First-principles data

We ran r2SCAN+rVV10 on an unsupported (-101) nanosheet comprising 8 cationic layers of m-ZrO2 (P21/c) (2 × (O → 2 F) per face per cell, cell area 35 Å²) (remark: not checked against measurements) and found that its average Bader charge per cation in cation layer 1 from each surface, both sides averaged is 2.71 e, its average Bader charge per cation in cation layer 2 from each surface, both sides averaged is 2.70 e, its average Bader charge per cation in cation layer 3 from each surface, both sides averaged is 2.67 e and its average Bader charge per cation in cation layer 4 from each surface, both sides averaged is 2.68 e.
We ran r2SCAN+rVV10 on a slab model of the orthorhombic Pca21 HfO2 (110) surface (free-standing, 7 cation layers) (uncapped clean surfaces, c-axis polar) (remark: not checked against measurements) and found that its avg. cation Bader charge, cation layer no. 1 from higher-vacuum-level surface is 2.58 e, its avg. cation Bader charge, cation layer no. 2 from higher-vacuum-level surface is 2.65 e, its avg. cation Bader charge, cation layer no. 3 from higher-vacuum-level surface is 2.66 e, its avg. cation Bader charge, cation layer no. 4 from higher-vacuum-level surface is 2.66 e, its avg. cation Bader charge, cation layer no. 5 from higher-vacuum-level surface is 2.66 e and its avg. cation Bader charge, cation layer no. 6 from higher-vacuum-level surface is 2.65 e.
We ran r2SCAN+rVV10 on an unsupported ultrathin film of rutile-phase SnO2 (P42/mnm) consisting of 11 cation planes parallel to (001) (zero adsorbate coverage) (remark: not checked against measurements) and found that its average Bader charge per cation in cation layer 1 from each surface, both sides averaged is 2.35 e, its average Bader charge per cation in cation layer 2 from each surface, both sides averaged is 2.58 e, its average Bader charge per cation in cation layer 3 from each surface, both sides averaged is 2.60 e, its average Bader charge per cation in cation layer 4 from each surface, both sides averaged is 2.59 e, its average Bader charge per cation in cation layer 5 from each surface, both sides averaged is 2.60 e and its average Bader charge per cation in cation layer 6 from each surface, both sides averaged is 2.60 e.
When a free-standing (011) film of 8 cation layers cut from polar orthorhombic (Pca21) Hf0.5Zr0.5O2 (polar axis c, Hf and Zr in alternate planes, with 1 × (3 O replaced by 2 N) on each face per 37 Å² cell) is calculated with r2SCAN+rVV10 (remark: not checked against measurements), the mean cation q_Bader (cation layer 1 from the +P face) is 2.50 e, the mean cation q_Bader (cation layer 2 from the +P face) is 2.57 e, the mean cation q_Bader (cation layer 3 from the +P face) is 2.63 e, the mean cation q_Bader (cation layer 4 from the +P face) is 2.67 e, the mean cation q_Bader (cation layer 5 from the +P face) is 2.66 e and the mean cation q_Bader (cation layer 6 from the +P face) is 2.61 e.
When a freestanding TiO2 thin film with (110) surfaces and 4 cation layers derived from the orthorhombic α-PbO2-type structure (Pbcn) (indices based on a 4.5 × 5.5 × 4.9 Å unit cell, bare surfaces) is calculated with r2SCAN+rVV10 (remark: not checked against measurements), the average Bader charge per cation in cation layer 1 from each surface, both sides averaged is 2.30 e and the average Bader charge per cation in cation layer 2 from each surface, both sides averaged is 2.35 e.
We ran r2SCAN+rVV10 on a freestanding MgO thin film with (100) surfaces and 8 cation layers derived from the Fm-3m rocksalt structure ((2×2) surface cell of 35 Å², 4 HF adsorbed per side) (remark: not checked against measurements; it may have no barrier to the lower form; sensitive to the arrangement of H; only metastable) and found that its avg. cation Bader charge, cation layer no. 1 from higher-vacuum-level surface is 1.69 e, its avg. cation Bader charge, cation layer no. 2 from higher-vacuum-level surface is 1.67 e, its avg. cation Bader charge, cation layer no. 3 from higher-vacuum-level surface is 1.67 e, its avg. cation Bader charge, cation layer no. 4 from higher-vacuum-level surface is 1.67 e, its avg. cation Bader charge, cation layer no. 5 from higher-vacuum-level surface is 1.67 e and its avg. cation Bader charge, cation layer no. 6 from higher-vacuum-level surface is 1.67 e.